First-principles data

tetragonal BiSn₃Mg₄Sr₂ (#115), neutral Mg antisite on the Sn site (Mg_Sn) (5-fold site), 30-atom supercell, elemental reference states
functional: r²SCAN
formation enthalpy: 2.46 eV

tetragonal NiCuSrP₂ (#119), (100) face, 6.0 Å thick film
functional: r²SCAN
avg. NN distance rNN: 2.430 angstrom
distance between the top and bottom atomic planes of the slab: 4.227 angstrom
minimum nearest-neighbour distance: 2.214 angstrom

tetragonal Cu₂AuPd₅ (#139), substitutional Cd impurity at the Cu site (Cd_Cu), dopant: Cd, 25%
functional: r²SCAN
unit cell dimension a: 5.541 angstrom
c: 7.773 angstrom
average distance from the impurity site to the 12 nearest atoms: 2.794 angstrom
relative change in mean atomic volume: 3.101 %

tetragonal Al₂CoRu₂ (#139)
functional: HSE06
total magnetic moment per atom: 0.60 Bohr magnetons per atom

orthorhombic ZnBeTe₂ (#26), (010) face, 21.4 Å thick film
functional: HSE06
conduction band minimum below the vacuum level: 2.95 eV

Zr3IrNi2Zn3 (P-62m), (10-10) surface, 12.2 Å film
functional: HSE06
calculated VBM–CBM gap: 0.00 eV

monoclinic Pt₂SnHfS₈ (#8), substitutional In impurity at the Sn site (In_Sn), 1 in every 4 substituted
functional: SG4
calculated max. energy gap near EF: 0.703 eV
calculated energy gap between occupied and unoccupied states: 0.000 eV

hexagonal Ga₃CoTi₂ (#194), (10-10) face, 4.3 Å thick film
functional: r2SCAN+rVV10
electron work function: 4.09 eV